Calculated properties

At the DFT (r2SCAN) level, the point defect Bi_W in W₂C (P3̄1m) shows a Bi Bader charge of 0.56 e, a magnetic moment on the Bi atom of 0 μ_B, a V_rel of 11.0 Å^3, a d_min(Bi-C) of 2.33 Å and a d_min(Bi-W) of 2.89 Å.